formula; system; functional; remark; result
As vacancy near the interface of In0.5Ga0.5As strained in-plane to the InP(001) lattice; distance into In0.5Ga0.5As from interface 1: 6.6 Å, first coordination shell of 2 Ga and 2 In; HISS; "one site in one model; the defect moves or rebonds away from this site; not converged with the cell's size; the same calculation in HSE06 missed its lab check"; effective correlation energy U (charge -2) -0.29 eV
the transition state of the gas-phase ligand exchange Pt(CH2CHCH2)2 + GeH4 → PtH(CH2CHCH2) + GeH3CH2CHCH2; singlet path, step 2 of 2; ωB97X-D3(BJ); -; "magnitude of the imaginary frequency 213 cm-1; Pt-Ge distance (additional bond between the two reactants) 2.58 Å; Pt-Ge Mayer bond order (additional bond between the two reactants) 0.45; total Hirshfeld charge on the first reactant's atoms 0.16 e"